First-principles data

crystal	symmetry	method	result
monoclinic In3Sc2YSe6	C2/m	r²SCAN	cell parameter a 6.926 Å; lattice parameter b 11.98 Å; cell length c 8.008 Å; mass density 5.203 g/cm^3; mean nearest-neighbour (NN) spacing 2.863 Å; conventional unit cell angle β 106.7 deg
tetragonal SiGe	P-4m2	r²SCAN	cell parameter a 3.926 Å; cell length c 11.07 Å; mass density 3.920 g/cm^3; mean nearest-neighbour (NN) spacing 2.389 Å; minimum first-shell distance around Ge 2.401 Å; longest center-to-vertex distance in the Ge coordination polyhedron 2.435 Å